First-principles data

Calculations on B2Al4N5As (P3m1) with r2SCAN yield a density of 3.522 g/cm³, a mean distance to the nearest neighbour of 1.783 Å, a lattice constant a of 2.892 Å, a lattice constant c of 17.86 Å and a mean distance from the B site to its first shell of neighbours of 1.714 Å.
With PBEsol, we obtain for La$_2$SbSe (Imma) a density of 6.512 g/cm³, a mean distance to the nearest neighbour of 3.100 Å, a lattice constant a of 8.853 Å, a lattice constant b of 12.50 Å and a lattice constant c of 8.822 Å.
With PBEsol, we obtain for FeWV (P4/nmm) a density of 12.19 g/cm³, a mean distance to the nearest neighbour of 2.549 Å, a lattice constant a of 3.010 Å, a lattice constant c of 8.741 Å and a mean distance from the W site to its 8 nearest neighbours of 2.658 Å.
With PBEsol, we obtain for Al$_2$PdRhFe$_2$Ti$_2$ (P$\bar{4}$m2) a density of 7.484 g/cm³, a mean distance to the nearest neighbour of 2.560 Å, a lattice constant a of 4.191 Å, a lattice constant c of 5.946 Å and a mean distance from the Pd site to its 8 nearest neighbours of 2.576 Å.
Calculations on Pb2SnZnTe4 (Pm) with HSE06 yield a density of 5.948 g/cm³, a mean distance to the nearest neighbour of 2.837 Å, a lattice constant a of 6.655 Å, a lattice constant b of 4.328 Å, a lattice constant c of 11.19 Å and a β of the conventional cell of 106.2 °.
Calculations on Zn$_3$Pt$_2$Ce (P6/mmm) with PBEsol yield a density of 11.75 g/cm³, a mean distance to the nearest neighbour of 2.694 Å, a lattice constant a of 5.263 Å, a lattice constant c of 4.281 Å and a mean distance from the Pt site to its 6 nearest neighbours of 2.625 Å.
Calculations on Bi$_2$AgAu$_2$Ni$_3$ (Amm2) with r2SCAN yield a density of 12.65 g/cm³, a mean distance to the nearest neighbour of 2.683 Å, a lattice constant a of 4.113 Å, a lattice constant b of 6.626 Å, a lattice constant c of 10.56 Å and a mean distance from the Bi site to its 12 nearest neighbours of 2.989 Å.
Calculations on Ti$_3$S$_5$Te (P31m) with r2SCAN+D3(BJ) yield a density of 3.841 g/cm³, a mean distance to the nearest neighbour of 2.439 Å, a lattice constant a of 5.989 Å, a lattice constant c of 6.005 Å and a mean distance from the Ti site to its 6 nearest neighbours of 2.475 Å.
With r2SCAN, we obtain for ZnHg$_2$Mg$_3$Te$_6$ (Cm) a density of 5.406 g/cm³, a mean distance to the nearest neighbour of 2.753 Å, a lattice constant a of 19.76 Å, a lattice constant b of 4.559 Å, a lattice constant c of 9.149 Å and a β of the conventional cell of 103.4 °.
With PBEsol, we obtain for AsSeF (P6$_3$mc) a density of 4.941 g/cm³, a mean distance to the nearest neighbour of 2.396 Å, a lattice constant a of 3.570 Å, a lattice constant c of 10.53 Å and a mean distance from the As site to its 3 nearest neighbours of 2.319 Å.
Calculations on Al$_2$Mn$_3$B$_2$ (Cmmm) (spins alternating (001) planes) with PBEsol yield a density of 5.820 g/cm³ and a mean distance to the nearest neighbour of 2.107 Å.
Calculations on Mg2Ti3GaO8 (R-3m) with r2SCAN yield a density of 4.262 g/cm³, a mean distance to the nearest neighbour of 1.986 Å, a lattice constant a of 5.925 Å, a lattice constant c of 14.99 Å and a mean distance from the Ti site to its 6 nearest neighbours of 2.056 Å.